Calculated properties

Q: What does hybrid DFT (HSE06) give for Zr2AgAuZn2 (Amm2)?
A: The average volume per atom is 17.8 Å^3/atom.

Q: What does MACE-MPA-0 (machine-learned potential) give for Ag<sub>4</sub>InSe<sub>8</sub>Y<sub>3</sub> (C2/m)?
A: The average volume per atom is 31.0 Å^3/atom.